Simulation summary

With HSE06@PBE, we obtain for a (110)-oriented surface of orthorhombic ZrSnS<sub>4</sub> (space group Imma, no. 74) (thickness t = 7.6 Å) an IP of 6.70 eV.
With r²SCAN, we obtain for substitutional Zr (Zr<sub>Li</sub>) in cubic lithium metal (Li) (space group Im-3m, no. 229) (1 of 54 replaced) a mean density of states in a window of roughly ±0.4 eV centred on E<sub>F</sub> of 0.501 states/eV per atom.